rhombohedral KAgC2N2 [No. 166], -1% uniaxial strain along [1-100] by AM05 (remark: doubtful) → CBM effective mass 0.85 mₑ